DFT results

| formula | symmetry | case | method | result |
|---|---|---|---|---|
| Sc3Ge2Se3 | I4/mmm | - | GGA-PBEsol | volume 19.9 Å³/atom |
| Bi2In3Sb4S12Cl3 | C2/m | - | r2SCAN+rVV10 | bulk modulus 41 GPa |
| Hf5S8 | R-3m | - | r2SCAN meta-GGA | net moment 0.00 μB/atom |
| TiNbO3N | P21/c | - | r2SCAN meta-GGA | calculated band gap 2.23 eV |
| CuAl3 | Cmcm | - | r2SCAN meta-GGA | width of the hyperbolic range of photon energy 0.00 eV; chroma C* 1; lightness L* 88; redness a* 1; yellowness b* 1; least plasma energy over polarisations 5.53 eV |
| BiSc7Se12 | C2/m | - | r2SCAN meta-GGA | net moment 0.00 μB/atom |
| Re2B | C2/m | - | r2SCAN meta-GGA | volume 11.6 Å³/atom |
| MgReC2 | P6_3/mmc | - | G0W0 from r2SCAN | lifetime of electrons at 2 eV by G0W0 4.2 fs; inelastic mean free path of electrons at 2 eV by G0W0 2.5 nm; inelastic mean free path of electrons at 5 eV by G0W0 0.9 nm; lifetime of holes at 2 eV by G0W0 3.2 fs; inelastic mean free path of holes at 2 eV by G0W0 1.6 nm |
| TlCu3S2 | P-3m1 | temperature: 900, bands: hse06, carriers: holes, doping: 19 | AMSET without the carriers' screening of phonons (r2SCAN's bands fitted to HSE06's, with spin-orbit coupling) | Seebeck coefficient with 10¹⁹ holes per cm³ at 900 K by AMSET 557 μV/K; peak power factor with holes at 900 K by AMSET 10.0 μW/(cm K²); peak power factor with holes at 900 K by AMSET along the best axis 13.7 μW/(cm K²); ratio of the best axis's peak power factor with holes at 900 K by AMSET to the worst axis's at that doping 5.2; peak figure of merit with holes at 900 K for an assumed lattice 0.67 |
| KMgBi | P4/nmm | temperature: 900, bands: hse06, carriers: holes, doping: 19 | r2SCAN's bands fitted to HSE06's (with spin-orbit coupling) | band gap of the bands used, in HSE06 with spin-orbit coupling 0.46 eV |
| ScSbO4 | I4_1md | - | r2SCAN meta-GGA | shear modulus 95 GPa; Young's modulus 245 GPa |
| Si2Te3 | P6_122 | - | AMSET without the carriers' screening of phonons (r2SCAN's bands fitted to HSE06's, with spin-orbit coupling) | mobility of electrons at 600 K by AMSET 20 cm²/(V s); Seebeck coefficient with 10¹⁹ electrons per cm³ at 600 K by AMSET -448 μV/K; mobility of electrons at 600 K by AMSET along the second-best axis 19 cm²/(V s); rate at which polar phonons scatter electrons in the pure crystal at 600 K 48.3 per ps; share of polar phonons in the pure crystal's scattering of electrons at 600 K 85 %; conductivity with 10¹⁹ electrons per cm³ at 600 K by AMSET 19 S/cm |
| Ca2GeSe3 | P-3m1 | - | r2SCAN+rVV10 | net moment 0.00 μB/atom |
| Li3Cu2Zn4 | P-3m1 | - | r2SCAN meta-GGA | calculated band gap 0.00 eV |
| U2Fe3Co | R-3m | - | r2SCAN meta-GGA | net moment 0.32 μB/atom |
| Hf2O(PO4)2 | Cmce | - | r2SCAN meta-GGA | energy of formation -3.13 eV/atom |